Computed values

Zr2MoIn (space group Fm-3m, #225), spin-orbit: if heavy by r²SCAN -> resistivity at 300 K of a square wire 8 nm wide in r2SCAN, with any correction for spin-orbit coupling 58.6 μΩ cm
Ni2AlSi3 (space group P-4m2, #115), spin-orbit: if heavy by r²SCAN -> resistivity at 300 K of a square wire 8 nm wide in r2SCAN, with any correction for spin-orbit coupling 18.9 μΩ cm
ZrCuCd2 (space group I4/mmm, #139) by r²SCAN -> resistivity at 300 K of a square wire 8 nm wide in r2SCAN, with any correction for spin-orbit coupling 42.2 μΩ cm, Drude lifetime of the electrons at 300 K in r2SCAN, with any correction for spin-orbit coupling 12.8 fs, phonon-limited resistivity at 77 K by Ziman's formula in r2SCAN, with any correction for spin-orbit coupling 4.53 μΩ cm, plasma energy in r2SCAN, with any correction for spin-orbit coupling 4.01 eV, rise of the phonon-limited resistivity with temperature at 300 K 0.350 % per K, ratio of the highest to the lowest resistivity by direction in r2SCAN, with any correction for spin-orbit coupling 1.08
Rh2NbGa (space group I4/mmm, #139) by r²SCAN -> resistivity at 300 K of a square wire 8 nm wide in r2SCAN, with any correction for spin-orbit coupling 24.4 μΩ cm, Drude lifetime of the electrons at 300 K in r2SCAN, with any correction for spin-orbit coupling 14.3 fs, phonon-limited resistivity at 77 K by Ziman's formula in r2SCAN, with any correction for spin-orbit coupling 5.22 μΩ cm, plasma energy in r2SCAN 3.25 eV, rise of the phonon-limited resistivity with temperature at 300 K in r2SCAN, with any correction for spin-orbit coupling 0.359 % per K, ratio of the highest to the lowest resistivity by direction in r2SCAN, with any correction for spin-orbit coupling 3.98
Sc3SiSe2 (space group C2/m, #12), spin-orbit: if heavy by r²SCAN -> resistivity at 300 K of a square wire 8 nm wide in r2SCAN, with any correction for spin-orbit coupling 44.2 μΩ cm
Sc3SiS2 (space group Immm) by r²SCAN -> resistivity at 300 K of a square wire 8 nm wide in r2SCAN, with any correction for spin-orbit coupling 28.2 μΩ cm, Drude lifetime of the electrons at 300 K in r2SCAN, with any correction for spin-orbit coupling 16.2 fs, phonon-limited resistivity at 77 K by Ziman's formula in r2SCAN, with any correction for spin-orbit coupling 1.55 μΩ cm, plasma energy in r2SCAN, with any correction for spin-orbit coupling 4.18 eV, rise of the phonon-limited resistivity with temperature at 300 K in r2SCAN, with any correction for spin-orbit coupling 0.401 % per K, ratio of the highest to the lowest resistivity by direction in r2SCAN, with any correction for spin-orbit coupling 1.20
Zr2Mo2C3 (space group C2/m, #12) by r²SCAN -> resistivity at 300 K of a square wire 8 nm wide in r2SCAN, with any correction for spin-orbit coupling 49.2 μΩ cm, Drude lifetime of the electrons at 300 K in r2SCAN, with any correction for spin-orbit coupling 9.6 fs, phonon-limited resistivity at 77 K by Ziman's formula in r2SCAN, with any correction for spin-orbit coupling 3.27 μΩ cm, plasma energy in r2SCAN, with any correction for spin-orbit coupling 4.01 eV, rise of the phonon-limited resistivity with temperature at 300 K in r2SCAN, with any correction for spin-orbit coupling 0.432 % per K, ratio of the highest to the lowest resistivity by direction in r2SCAN, with any correction for spin-orbit coupling 1.52
Nb3Mo13 (space group R-3m), spin-orbit: if heavy by r²SCAN -> resistivity at 300 K of a square wire 8 nm wide in r2SCAN, with any correction for spin-orbit coupling 12.8 μΩ cm
Cu3AsSe4 (space group I-42m, #121) by r²SCAN -> resistivity at 300 K of a square wire 8 nm wide in r2SCAN, with any correction for spin-orbit coupling 125.7 μΩ cm, Drude lifetime of the electrons at 300 K in r2SCAN, with any correction for spin-orbit coupling 20.0 fs, phonon-limited resistivity at 77 K by Ziman's formula 13.04 μΩ cm, plasma energy in r2SCAN, with any correction for spin-orbit coupling 1.87 eV, rise of the phonon-limited resistivity with temperature at 300 K in r2SCAN, with any correction for spin-orbit coupling 0.352 % per K, ratio of the highest to the lowest resistivity by direction in r2SCAN, with any correction for spin-orbit coupling 1.23
Sr3Ga4Ge4 (space group C2/m, #12) by r²SCAN -> resistivity at 300 K of a square wire 8 nm wide in r2SCAN, with any correction for spin-orbit coupling 64.0 μΩ cm, Drude lifetime of the electrons at 300 K in r2SCAN, with any correction for spin-orbit coupling 8.9 fs, phonon-limited resistivity at 77 K by Ziman's formula in r2SCAN, with any correction for spin-orbit coupling 10.90 μΩ cm, plasma energy in r2SCAN, with any correction for spin-orbit coupling 3.16 eV, rise of the phonon-limited resistivity with temperature at 300 K in r2SCAN, with any correction for spin-orbit coupling 0.348 % per K, ratio of the highest to the lowest resistivity by direction in r2SCAN, with any correction for spin-orbit coupling 3.30
Ru4Rh5 (space group I4/mmm, #139) by r²SCAN -> resistivity at 300 K of a square wire 8 nm wide in r2SCAN, with any correction for spin-orbit coupling 20.2 μΩ cm, Drude lifetime of the electrons at 300 K in r2SCAN, with any correction for spin-orbit coupling 9.4 fs, phonon-limited resistivity at 77 K by Ziman's formula in r2SCAN, with any correction for spin-orbit coupling 1.57 μΩ cm, plasma energy in r2SCAN, with any correction for spin-orbit coupling 6.25 eV, rise of the phonon-limited resistivity with temperature at 300 K in r2SCAN, with any correction for spin-orbit coupling 0.375 % per K, ratio of the highest to the lowest resistivity by direction in r2SCAN, with any correction for spin-orbit coupling 1.17
L12 YIn3 by r²SCAN -> resistivity at 300 K of a square wire 8 nm wide in r2SCAN, with any correction for spin-orbit coupling 28.4 μΩ cm, Drude lifetime of the electrons at 300 K 8.5 fs, phonon-limited resistivity at 77 K by Ziman's formula in r2SCAN, with any correction for spin-orbit coupling 2.66 μΩ cm, plasma energy in r2SCAN 6.56 eV, rise of the phonon-limited resistivity with temperature at 300 K in r2SCAN, with any correction for spin-orbit coupling 0.347 % per K, ratio of the highest to the lowest resistivity by direction in r2SCAN, with any correction for spin-orbit coupling 1.00